First-principles data

formula  symmetry  system  functional  remark  result
Ru3Al2B2  Cmmm, orthorhombic  lattice parameters ordered b > a > c  r2SCAN + Boltzmann transport with electron-phonon scattering  this method missed its lab check; the phonons aren't converged  phonon-limited resistivity at 295 K (along a) 38.4 μΩ cm; phonon-limited resistivity at 295 K (along b) 87.0 μΩ cm; phonon-limited resistivity at 295 K (along c) 34.6 μΩ cm; phonon-limited resistivity at 295 K (from the conductivity's mean over directions) 45.1 μΩ cm; electron mean free path at 295 K, as ρλ over the phonon-limited resistivity 3.12 nm
(-111) surface of monoclinic ZrO2, bare at first, after ligand exchange of 6.8 O per nm² at a ratio of 2 Br per O  -  reaction O(surface) + Br2(g) → 2 Br(surface) + 1/2 O2(g), 1.33 nm² supercell  r2SCAN+rVV10  not checked against measurements; a rebuilt layer, which a real surface needn't reach  mean reaction energy (from zero up to this coverage) 0.70 eV
gas-phase reaction MoO2Br2 + SiH3OH → MoO(OSiH3)(OH)Br2  -  second reactant: a molecular model of a lone silanol, in its smallest model; surface modeled: silica  PBE0-D3(BJ)//ωB97X-D3(BJ)  not checked against measurements  activation enthalpy at 298 K (from separated reactants, singlet path) 55.1 kJ/mol
gas-phase dissociation Ru(EtCp)Et(CO) → Ru(EtCp)(CO) + C2H5  -  -  B2GP-PLYP-D3(BJ)//ωB97X-D3(BJ)  not checked against measurements  bond dissociation energy at 0 K 3.16 eV
clean (0001) surface of ruthenium  -  reaction [C5H6O2]H* + HfCpCl3 → [C5H6O2]Hf(C5H5)Cl2* + HCl (HfCpCl3 = trichloro(cyclopentadienyl)hafnium) at a full inhibitor layer of acetylacetone (enol) (bound by Hacac → C5H7O2* + ½ H2; 2.5 per nm²), surface cell area 1.57 nm²  optB88-vdW//r2SCAN+rVV10  not checked against measurements  reaction energy (from the separated reactants to the separated products) 0.15 eV
scission of AlBr2Cl* into AlBr2* and Cl* on γ-TiAl(110) terminated by Al  -  -  optB88-vdW//rev-vdW-DF2  the same calculation in rev-vdW-DF2 missed its lab check  activation barrier from the adsorbed reactant 0.17 eV; energy of the transition state relative to the gas-phase reactant -1.90 eV
one CH4 molecule on free-standing monolayer h-BN with a triangular nine-atom hole (six B and three N) whose 9 rim atoms each carry one H  -  -  HSE06-D3(BJ) on r2SCAN+rVV10 geometries  r2SCAN+rVV10 missed its lab check on the few such cases measured  adsorption energy (in its physisorption well, negative if bound) -0.182 eV
amorphous Si44N62H26 (a model of SiN:H at 20 at.% H concentration)  -  one NH3 molecule, in the ring of 7 Si and 7 N atoms forming one cell's bottleneck, centred 1.45 Å from the nearest atom of the undisturbed network, closest approach 1.67 Å (H to H)  r2SCAN on r2SCAN+rVV10 geometries  not checked against measurements; the glass is a bond-switching model; bonds of the glass change; for the intact gas, which may also react with the glass; a lower path may be missing; counted from a lower form of the glass  barrier to diffusion (highest point of the easiest path through the glass, relative to the lowest site) 3.21 eV
methylated amorphous SiO2 as a model for SiOCH, with 2.8 Si–CH3 nm⁻² and 1.4 OH nm⁻²  -  reaction CF3COOH → C2HO2F3(CH3)* (in which the surface's Si-C bond parts, with what it took from the surface in brackets), 1.45 nm² supercell, gas pressure 10 Pa  transition-state theory on ωB97M-V//r2SCAN+rVV10  r2SCAN+rVV10 missed its lab check on sticking probabilities; one patch of a glass that a learned potential made; the slab may have a lower form; with estimated vibrations  log10 of the net rate per site in s⁻¹, ignoring competing reactions (150 °C) -26.4; log10 of the net rate per site in s⁻¹, ignoring competing reactions (250 °C) -21.6; log10 of the net rate per site in s⁻¹, ignoring competing reactions (350 °C) -18.3; log10 of the net rate per site in s⁻¹, ignoring competing reactions (450 °C) -15.9
Al(C2H5)Br2 adsorbed on Al/Sc-terminated Al3Sc(111)  -  -  optB88-vdW//rev-vdW-DF2  the same calculation in rev-vdW-DF2 missed its lab check on binding energies; some starts fell apart, so it may be short-lived  harmonic free energy of adsorption at 10 Pa (200 °C) -0.75 eV; harmonic free energy of adsorption at 10 Pa (300 °C) -0.48 eV; harmonic free energy of adsorption at 10 Pa (400 °C) -0.22 eV
the reaction SiH3N(C(CH3)(NCH3))(CH3)* → Me-amd* + SiH3* on Ir(111)  -  Me-amd: N,N'-dimethylacetamidinate  harmonic transition-state theory on optB88-vdW//rev-vdW-DF2  the same calculation in rev-vdW-DF2 missed its lab check on barriers; it probably has a faster way to split; only an estimate, as no saddle converged; a reactant or product has no intact minimum  log10 of the backward rate constant in s⁻¹ (300 °C, per site at unit coverages) -5.3
6-cation-layer rutile (P42/mnm) TiO2(100) slab in vacuum  -  clean surface  HSE06 on r2SCAN+rVV10 geometries  not checked against measurements; the k-mesh can miss a band edge  electron affinity (from the bulk band edge, mean of both faces) 5.06 eV
CaF2  Fm-3m, cubic  cubic fluorite, shear plane (001), shear direction [100], all other σij = 0  HSE06 on r2SCAN geometries  past the first instability in r2SCAN; on a coarse k-mesh that may miss the band edges  band gap (at r2SCAN's highest stress) 8.45 eV
reaction 2 NiCp2(g) + SiH3N(CH3)2(g) → Ni2Si(s) + 4 CpH(g) + CH3NCH2(g)  -  -  optB88-vdW//rev-vdW-DF2  this method missed its lab check, putting depositions too far uphill  electronic reaction energy -1.96 eV; reaction free energy with each gas at 1 bar (200 °C) -3.31 eV; reaction free energy with each gas at 1 bar (300 °C) -3.60 eV; reaction free energy with each gas at 1 bar (400 °C) -3.87 eV
gas-phase reaction Ta(tBu)Cl4 → TaHCl4 + Me2C=CH2  -  -  ωB97M(2)//PBE0-D3(BJ)  not checked against measurements  reaction enthalpy at 298 K 94.9 kJ/mol
layer of I adatoms on the Si-terminated (10-11) surface of hexagonal MoSi2  -  supercell area of 1.07 nm²  r2SCAN+rVV10//rev-vdW-DF2  not checked against measurements  mean formation energy per adsorbate (5.6 per nm², against I2(g)) -1.40 eV
reaction SiO* → O* + Si* on Si-terminated MnP-type RhSi(011) (axes b < a < c)  -  -  harmonic transition-state theory on rev-vdW-DF2  this method missed its lab check on barriers  log10 of the forward rate constant in s⁻¹ (200 °C) -0.1; log10 of the forward rate constant in s⁻¹ (300 °C) 2.3; log10 of the forward rate constant in s⁻¹ (400 °C) 3.9; log10 of the backward rate constant in s⁻¹ (300 °C, per site at unit coverages) 12.9; log10 of the reaction probability per collision from the gas (300 °C) 0.0
β-Si3N4  -  O–vacancy defect pair (O_N–V_N), charge -1, spin 1/2, on the N site with 3 Si at a mean 1.73 Å and the N site with 3 Si at a mean 1.74 Å, about Cs symmetry, nucleus: N with 3 Si at 1.68 to 1.73 Å, 3.23 Å from the atom with the most spin, mean of 2 alike  HSE06  -  isotropic ¹⁴N hyperfine coupling a 1.78 MHz; axial ¹⁴N hyperfine coupling b (A∥ = a + 2b) 0.23 MHz; quadrupole coupling eQVzz/h of ¹⁴N -1.81 MHz; field-gradient asymmetry η 0.26; net spin on the atom (in its Voronoi cell) 0.004 electrons; net s spin on the atom (in its PAW sphere) 0.001 electrons
Ge(100)-(2×1) with each dimer carrying OH on one atom and H on the other, OH always on the same side of the row  -  reaction O-H* + ZrCl4 → O-ZrCl3* + HCl (first ligand exchange), 1.28 nm² supercell  HSE06-D3(BJ)//r2SCAN+rVV10  r2SCAN+rVV10 missed its lab check on barriers  activation barrier (from the adsorbed state) 0.89 eV; transition-state energy (relative to the separated reactants) -0.85 eV; reverse barrier (from the adsorbed products) 0.10 eV; overall barrier (largest rise from any state to a later one, desorption included) 0.91 eV
aqueous reaction SiH(OH)2-NHSiH3 + HF2⁻ (Si–N scission, SiN_x cluster model)  -  3 additional explicit water molecules, 1 M etchant, associative mechanism  DLPNO-CCSD(T)/CBS//B3LYP-D4 plus ωB97M-V/SMD solvation  this method missed its lab check; the change with temperature is unreliable; ωB97M-V's Si-N barriers are far below those from measured etch rates  log10 of the Eyring rate per bond in s⁻¹ (80 °C, 1 mol/L of etchant) 1.4
ZrO2 (polar orthorhombic Pca2₁) doped with Sc on 6.25% of the cation sublattice and charge-balanced by vacancies on 1.56% of O sites  -  film orientation (111), +3% biaxial strain, Zr30Sc2O63 simulation cell, one quasi-random structure  r2SCAN  not checked against measurements; the polar phase is strongly distorted  mean static permittivity (at fixed strain) 38.5; static permittivity normal to the film (at fixed strain) 41.0; mean optical permittivity 4.94; static permittivity along the long axis a (at fixed strain) 21.7; static permittivity along b (at fixed strain) 37.8; static permittivity along the polar axis c (at fixed strain) 56.0
4H-SiC  -  substitutional Tc impurity at the Si site, minimum-energy configuration at every charge state  HSE06  not checked against measurements  lowest principal value of the elastic dipole (positive if it expands the crystal) (charge -1, Fermi level at the valence band top) 8.6 eV; middle principal value of the elastic dipole (positive if it expands the crystal) (charge -1, Fermi level at the valence band top) 8.6 eV; highest principal value of the elastic dipole (positive if it expands the crystal) (charge -1, Fermi level at the valence band top) 12.4 eV
P42/nmc Hf0.5Zr0.5O2 containing 3.12 cation% Mg, compensating O vacancies on 1.56% and further uncompensated O vacancies on 3.12% of the O sites  -  σ = 0, single SQS configuration, Zr16Hf15MgO61  HSE06  not checked against measurements; the tetragonal cell is distorted, and is tetragonal only on average  computed band gap (counting any defect levels) 1.72 eV
amorphous WO3 with an OH density of 4.1 nm⁻², as a model of native W oxide  -  reaction O-H* + MoCl5 → O-MoCl4* + HCl at a full inhibitor layer of (dimethylamino)trimethylsilane (bound by SiMe3(NMe2) + H* → SiC3H9* + C2H7N; 2.7 per nm²), 1.46 nm² supercell, gas pressure 10 Pa  transition-state theory on HSE06-D3(BJ)//r2SCAN+rVV10  not checked against measurements; a product has no bond to the surface, and might desorb; a surface atom is drawn up, over an unknown barrier; from a constrained structure, not a true saddle; its electronic state is in doubt; may be too low, as electrons probably enter the slab's coarsely sampled conduction band; one patch of a glass that a learned potential made; the true top may be higher; with estimated vibrations  log10 of the net rate per site in s⁻¹, ignoring competing reactions (250 °C) -20.2; log10 of the net rate per site in s⁻¹, ignoring competing reactions (400 °C) -15.7; log10 of the net rate per site in s⁻¹, ignoring competing reactions (550 °C) -12.9